Simulation summary

* RuIrGeSi (Pmn21): SevenNet-0 (machine-learned potential) volume per atom 14.7 Å³ per atom
* GaV2O4 (Fd-3m), -2% biaxial strain in the (110) plane: DFT-LDA volume per atom 9.5 Å³ per atom